Computed values

- amorphous InGaZnO4 quenched at 3 K/ps, O atom (bonded to 1 In, 1 Ga and 1 Zn; 3.36 Å from the defect) at interstitial H (charge -1; as a hydroxyl; nearest metals Ga at 2.4 Å, In at 2.7 Å, Ga at 2.7 Å, In at 2.9 Å and Ga at 3.2 Å): DFT-r2SCAN (remark: such values missed their lab check; a learned potential made the glass; it may ionize in a larger cell; metals trap two of the electrons, and in HSE06 such forms are almost never as stable as charge +1) ¹⁷O quadrupolar coupling constant C_Q 5.20 MHz, quadrupolar asymmetry 0.18